{"compound": "the reaction Al(CH3)F* → Al(CH3)* + F* on Ru(0001)", "method": "r2SCAN+rVV10//rev-vdW-DF2", "remark": "the same calculation in rev-vdW-DF2 missed its lab check", "E_a from the adsorbed reactant [eV]": 1.11}
{"compound": "BH2F(a) → BH2(a) + F(a) on the Mo(321) facet", "method": "rev-vdW-DF2", "remark": "this method missed its lab check", "E_a from the adsorbed reactant [eV]": 0.25, "E_TS relative to the gas-phase reactant [eV]": -1.75}
{"compound": "dissociation of adsorbed AlHCl2 into adsorbed AlHCl and Cl on the Al/Ir-terminated IrAl(110) surface", "method": "r2SCAN+rVV10//rev-vdW-DF2", "remark": "the same calculation in rev-vdW-DF2 missed its lab check; a bond is so stretched that an adsorbate may be little more than its pieces", "E_a from the adsorbed reactant [eV]": 0.28}
{"compound": "O3* dissociation to O2* + O* on Cl/Rh(111) with 6.0 Cl atoms/nm²", "system": "periodic surface cell of 1.01 square nanometres", "method": "optB88-vdW//rev-vdW-DF2", "remark": "the same calculation in rev-vdW-DF2 missed its lab check on clean surfaces' barriers; an adsorbed state may be short-lived; it may split as it lands; the saddle has no imaginary mode on a rigid slab; the saddle is mainly another motion than the bond's breaking", "E_a from the adsorbed reactant [eV]": 0.10}